Computed values

SnSiGe2 (P2) by PBE => N(E) within ~0.2 eV of E_F 0.435 states/eV per atom, average Fermi velocity 10.02 10⁵ m/s
AgCd (Pm-3m) by LDA => N(E) within ~0.2 eV of E_F 0.241 states/eV per atom
InNi2Sc (Fm-3m, cubic) by r2SCAN => N(E) within ~0.2 eV of E_F 0.607 states/eV per atom, average Fermi velocity 5.019 10⁵ m/s
face-centered cubic molybdenum by PBE+SOC => N(E) within ~0.2 eV of E_F 1.321 states/eV per atom, average Fermi velocity 5.159 10⁵ m/s
GaMnPt2 (Fm-3m, cubic), at the lattice parameters of Co2MnGa by PBE => N(E) within ~0.2 eV of E_F 0.555 states/eV per atom, average Fermi velocity 4.732 10⁵ m/s, spin polarisation of the electronic states near the Fermi level -33.56 %, largest local spin magnetic moment μ_spin 3.447 μ_B
Nb3ZrHfCN4 (Imm2, orthorhombic), -1% isotropic strain within the (001) plane by PBE => N(E) within ~0.2 eV of E_F 0.410 states/eV per atom, strain energy E_s 3.584 meV atom⁻¹, average in-plane stress (tensile positive) -4.821 GPa
Zn2Pt (Fm-3m, cubic) by PBE => N(E) within ~0.2 eV of E_F 0.290 states/eV per atom, average Fermi velocity 10.41 10⁵ m/s, arithmetic mean of the Voigt and Reuss shear moduli 12.54 GPa, Hill-averaged Young's modulus 36.17 GPa, C11 117.7 GPa, C12 97.76 GPa
Ni6Ge2P (P-62m, hexagonal) by WC => N(E) within ~0.2 eV of E_F 0.226 states/eV per atom
VWSeTe3 (P3m1, trigonal) by PBE (remark: doubtful) => N(E) within ~0.2 eV of E_F 0.168 states/eV per atom, spin polarisation of the electronic states near the Fermi level -34.90 %
Bi2NiAu (P-3m1, trigonal) by RPBE => N(E) within ~0.2 eV of E_F 0.476 states/eV per atom, average Fermi velocity 6.111 10⁵ m/s
Ge5C3 (P3m1, trigonal), at 12 GPa by revTPSS => N(E) within ~0.2 eV of E_F 0.258 states/eV per atom
Mg3O2Te (P-3m1, trigonal) by revTPSS => N(E) within ~0.2 eV of E_F 0.186 states/eV per atom
Ti2AgCu (P4mm) by AM05 => N(E) within ~0.2 eV of E_F 0.583 states/eV per atom, average Fermi velocity 3.722 10⁵ m/s
ordered PtGe0.5Si0.5 (P2_1/m, monoclinic) by PBEsol => N(E) within ~0.2 eV of E_F 0.263 states/eV per atom
ordered Hf0.5Ti0.5B (P2_1/m, monoclinic), -1% isotropic strain within the (001) plane by SCAN => N(E) within ~0.2 eV of E_F 0.462 states/eV per atom
In4N3Sb (P3m1, trigonal) by optB88-vdW => N(E) within ~0.2 eV of E_F 0.207 states/eV per atom
Ga2Zn2Ba (P4/nmm, tetragonal) by WC => N(E) within ~0.2 eV of E_F 0.481 states/eV per atom
InNa (Pmmn, orthorhombic) by PW91 => N(E) within ~0.2 eV of E_F 0.396 states/eV per atom
ordered W0.6Mo0.4 (C2/m, monoclinic), under +4.5% shear between [001] and [010] by PBEsol => N(E) within ~0.2 eV of E_F 0.519 states/eV per atom, strain energy E_s 13.14 meV atom⁻¹, stress in shear 6.075 GPa
Cu3Co3Fe2 (P-4m2, tetragonal) by PBE => N(E) within ~0.2 eV of E_F 0.702 states/eV per atom, spin polarisation of the electronic states near the Fermi level -54.95 %, largest local spin magnetic moment μ_spin 2.726 μ_B
MgGeSe3, ultrathin sheet, at the lattice parameters of CdGeSe3 by r2SCAN => N(E) within ~0.2 eV of E_F 0.421 states/eV per atom
CuAgInSn (P3m1), +1% biaxial strain in the (10-10) plane by LDA => N(E) within ~0.2 eV of E_F 0.370 states/eV per atom, average Fermi velocity 9.804 10⁵ m/s, strain energy E_s 1.225 meV atom⁻¹, average in-plane stress (tensile positive) 1.180 GPa
TiNbPb2O6 (P4/mmm, tetragonal) by PBE => N(E) within ~0.2 eV of E_F 0.254 states/eV per atom, spin polarisation of the electronic states near the Fermi level 2.79 %, largest local spin magnetic moment μ_spin 0.076 μ_B
Ag3In3Bi2 (Pm), at 6 GPa by PBE+D3 => N(E) within ~0.2 eV of E_F 0.362 states/eV per atom